Formula & Symmetry & Theory & Result \\
\hline
Mo2SiP & Imm2 & r2SCAN meta-GGA & 4d-projected local density of states at the Fermi level per eV per molybdenum atom 0.85; 3p-projected local density of states at the Fermi level per eV per silicon atom 0.13; 3p-projected local density of states at the Fermi level per eV per phosphorus atom 0.13 \\
tin arsenide (SnAs) & I4mm & r2SCAN+rVV10 & 5s-projected local density of states at the Fermi level per eV per tin atom 0.11; 5p-projected local density of states at the Fermi level per eV per tin atom 0.18; 4s-projected local density of states at the Fermi level per eV per arsenic atom 0.028; 4p-projected local density of states at the Fermi level per eV per arsenic atom 0.18 \\
skutterudite PrFe$_4$As$_{12}$ & - & r2SCAN meta-GGA & 5d-projected local density of states at the Fermi level per eV per praseodymium atom 0.073; 3d-projected local density of states at the Fermi level per eV per iron atom 0.95; 4s-projected local density of states at the Fermi level per eV per arsenic atom 0.007; 4p-projected local density of states at the Fermi level per eV per arsenic atom 0.12 \\
CuLuCsTe3 & P2_1/m, #11 & r2SCAN+rVV10 & 5d-projected local density of states at the Fermi level per eV per lutetium atom 0.17; 4f-projected local density of states at the Fermi level per eV per lutetium atom 0.005; 3d-projected local density of states at the Fermi level per eV per copper atom 0.43; 5s-projected local density of states at the Fermi level per eV per tellurium atom 0.007; 5p-projected local density of states at the Fermi level per eV per tellurium atom 0.56 \\
strontium osmium oxide (SrOsO$_4$) & Pbcm & r2SCAN meta-GGA & 4d-projected local density of states at the Fermi level per eV per strontium atom 0.027; 5d-projected local density of states at the Fermi level per eV per osmium atom 0.58; 2p-projected local density of states at the Fermi level per eV per oxygen atom 0.15 \\
titanium platinum antimonide (Ti$_{10}$PtSb$_5$) & I422 & r2SCAN meta-GGA & 3d-projected local density of states at the Fermi level per eV per titanium atom 0.87; 5d-projected local density of states at the Fermi level per eV per platinum atom 0.24; 5s-projected local density of states at the Fermi level per eV per antimony atom 0.008; 5p-projected local density of states at the Fermi level per eV per antimony atom 0.055 \\
intermetallic CaAuInAl & C2/m & r2SCAN meta-GGA & 3d-projected local density of states at the Fermi level per eV per calcium atom 0.34; 5d-projected local density of states at the Fermi level per eV per gold atom 0.050; 5s-projected local density of states at the Fermi level per eV per indium atom 0.038; 5p-projected local density of states at the Fermi level per eV per indium atom 0.28; 3p-projected local density of states at the Fermi level per eV per aluminum atom 0.31 \\
niobium ruthenium silicide (NbRuSi) & Ima2 & r2SCAN meta-GGA & 4d-projected local density of states at the Fermi level per eV per niobium atom 0.98; 4d-projected local density of states at the Fermi level per eV per ruthenium atom 0.74; 3p-projected local density of states at the Fermi level per eV per silicon atom 0.096 \\
intermetallic Pd$_9$In$_2$Sn & P4/mmm & r2SCAN meta-GGA & 4d-projected local density of states at the Fermi level per eV per palladium atom 0.65; 5s-projected local density of states at the Fermi level per eV per indium atom 0.20; 5p-projected local density of states at the Fermi level per eV per indium atom 0.18; 5s-projected local density of states at the Fermi level per eV per tin atom 0.14; 5p-projected local density of states at the Fermi level per eV per tin atom 0.24 \\
intermetallic Mg$_5$Ga$_{12}$Al$_2$ & C2/m & r2SCAN meta-GGA & 4s-projected local density of states at the Fermi level per eV per gallium atom 0.086; 4p-projected local density of states at the Fermi level per eV per gallium atom 0.27; 3p-projected local density of states at the Fermi level per eV per aluminum atom 0.19 \\
intermetallic Rh$_2$ZnAl$_8$ & C2/m & r2SCAN meta-GGA & 4d-projected local density of states at the Fermi level per eV per rhodium atom 0.17; 3d-projected local density of states at the Fermi level per eV per zinc atom 0.012; 3p-projected local density of states at the Fermi level per eV per aluminum atom 0.17 \\
Pd$_8$P$_2$S & C2/m & r2SCAN meta-GGA & 4d-projected local density of states at the Fermi level per eV per palladium atom 0.40; 3p-projected local density of states at the Fermi level per eV per phosphorus atom 0.43; 3p-projected local density of states at the Fermi level per eV per sulfur atom 0.80 \\
Cu$_2$AsTe$_4$ & P$\bar{4}$2m & r2SCAN+rVV10 & 3d-projected local density of states at the Fermi level per eV per copper atom 0.31; 4s-projected local density of states at the Fermi level per eV per arsenic atom 0.074; 4p-projected local density of states at the Fermi level per eV per arsenic atom 0.15; 5s-projected local density of states at the Fermi level per eV per tellurium atom 0.014; 5p-projected local density of states at the Fermi level per eV per tellurium atom 0.73 \\
intermetallic Ca$_5$Al & Cmmm & r2SCAN meta-GGA & 3d-projected local density of states at the Fermi level per eV per calcium atom 0.58; 3p-projected local density of states at the Fermi level per eV per aluminum atom 0.52 \\
barium strontium niobium oxide (BaSrNb$_2$O$_6$) & P4/mmm & r2SCAN meta-GGA & 5d-projected local density of states at the Fermi level per eV per barium atom 0.052; 4d-projected local density of states at the Fermi level per eV per strontium atom 0.043; 4d-projected local density of states at the Fermi level per eV per niobium atom 0.99; 2p-projected local density of states at the Fermi level per eV per oxygen atom 0.055 \\
NbMnNi6 & P4/mmm & r2SCAN meta-GGA & 4d-projected local density of states at the Fermi level per eV per niobium atom 0.23; 3d-projected local density of states at the Fermi level per eV per manganese atom 0.17; 3d-projected local density of states at the Fermi level per eV per nickel atom 0.58 \\
hafnium nitride (Hf$_2$N) & P4$_2$/mnm & r2SCAN meta-GGA & 5d-projected local density of states at the Fermi level per eV per hafnium atom 0.50; 2p-projected local density of states at the Fermi level per eV per nitrogen atom 0.10 \\
rhenium chloride (ReCl$_5$) & P2$_1$/c & r2SCAN+rVV10 & 5d-projected local density of states at the Fermi level per eV per rhenium atom 1.43; 3p-projected local density of states at the Fermi level per eV per chlorine atom 0.29 \\
intermetallic HfTa$_2$Al$_2$ & P4/mbm & r2SCAN meta-GGA & 5d-projected local density of states at the Fermi level per eV per hafnium atom 0.56; 5d-projected local density of states at the Fermi level per eV per tantalum atom 0.74; 3p-projected local density of states at the Fermi level per eV per aluminum atom 0.083 \\
intermetallic Hf$_4$RhGa & I422 & r2SCAN meta-GGA & 5d-projected local density of states at the Fermi level per eV per hafnium atom 0.60; 4d-projected local density of states at the Fermi level per eV per rhodium atom 0.32; 4s-projected local density of states at the Fermi level per eV per gallium atom 0.034; 4p-projected local density of states at the Fermi level per eV per gallium atom 0.19 \\
iron boride (FeB$_4$) & Pnnm & r2SCAN meta-GGA & 3d-projected local density of states at the Fermi level per eV per iron atom 0.77; 2p-projected local density of states at the Fermi level per eV per boron atom 0.15 \\
hafnium tin carbide (Hf$_4$SnC$_3$) & P6$_3$/mmc & r2SCAN meta-GGA & 5d-projected local density of states at the Fermi level per eV per hafnium atom 0.42; 5s-projected local density of states at the Fermi level per eV per tin atom 0.017; 5p-projected local density of states at the Fermi level per eV per tin atom 0.16; 2p-projected local density of states at the Fermi level per eV per carbon atom 0.076 \\
intermetallic Ca$_6$Mg$_2$In & P$\bar{3}$m1 & r2SCAN meta-GGA & 3d-projected local density of states at the Fermi level per eV per calcium atom 0.90; 5s-projected local density of states at the Fermi level per eV per indium atom 0.022; 5p-projected local density of states at the Fermi level per eV per indium atom 0.54 \\
CaLa$_2$Cu$_2$Zn$_2$Si$_4$ & Immm & r2SCAN meta-GGA & 3d-projected local density of states at the Fermi level per eV per calcium atom 0.40; 5d-projected local density of states at the Fermi level per eV per lanthanum atom 0.74; 4f-projected local density of states at the Fermi level per eV per lanthanum atom 0.069; 3d-projected local density of states at the Fermi level per eV per copper atom 0.084; 3d-projected local density of states at the Fermi level per eV per zinc atom 0.011; 3p-projected local density of states at the Fermi level per eV per silicon atom 0.27 \\